Calculated properties

Within hybrid DFT (HSE06), K₂TiBr₄I₂ (C2/m) is found to have a volume per atom of 36.5 Å³ per atom.